r2SCAN gives Cs₃Cu₃Se₄ [Immm, #71] a volume of 30 Å3/atom.